According to optB88-vdW//rev-vdW-DF2, the reaction RhCl(CO)2* → Rh(CO)2* + Cl* on Rh(211) precovered with 10.3 B per nm² (1.07 nm² cell) (remark: the same calculation in rev-vdW-DF2 missed its lab check on clean surfaces' barriers; it may split as it lands) has an Ea from the adsorbed reactant of 0.34 eV.

According to rev-vdW-DF2, the dissociation of adsorbed HCOOH to adsorbed COOH and H on Ir(111) with 3.1 preadsorbed acetylacetonate ligands per nm² (1.61 nm² cell, acac: acetylacetonate) (remark: this method missed its lab check on clean surfaces' barriers; the layer rearranges into a lower form than its reference; the layer has a lower arrangement that the search missed; counts from the reactant's rearranged layer; the top may be too high, as its layer is in a higher form than the reactant's; the search may have missed a lower arrangement of the layer) has an Ea from the adsorbed reactant of 0.71 eV.

At the r²SCAN+rVV10//rev-vdW-DF2 level, the reaction BH2OC(CH3)(CHC(CH3)(O))* → BHOC(CH3)(CHC(CH3)(O))* + H* on Ru(10-15) (remark: the same calculation in rev-vdW-DF2 missed its lab check; a lower, chelated state may have been missed) shows an Ea from the adsorbed reactant of 0.08 eV.

At the rev-vdW-DF2 level, scission of Mo(CO)₆* into Mo(CO)₅* and CO* on Si-terminated MoSi₂ (112) in its tetragonal form, precovered with 19.4 Mo atoms per nm² (in-plane cell area 1.65 nm²) (remark: this method missed its lab check on clean surfaces' barriers; an adsorbed state may be short-lived; only an estimate, as no saddle converged; the top lies below the separated reactants or products) shows an Ea from the adsorbed reactant of -0.06 eV.